DFT results

Ti6Bi7PrO24 in #1
functional: GGA-PBEsol
energy to promote an f electron to empty band states (Hubbard-I limit): 5.0 eV

neodymium niobate (NdNbO4) in #15
functional: GGA-PBEsol
energy to promote an f electron to empty band states (Hubbard-I limit): 6.6 eV

GaSm3O6 in #36
functional: GGA-PBEsol
energy to promote an f electron to empty band states (Hubbard-I limit): 6.8 eV

TmSmO3 in #62
functional: GGA-PBEsol
energy to promote an f electron to empty band states (Hubbard-I limit): 7.3 eV